First-principles data

orthorhombic Hf-Ir-Sn compound HfIrSn (Pnma, No. 62); LDA (remark: doubtful: it includes the strain energy of another functional's geometry); heat of formation -0.52 eV/atom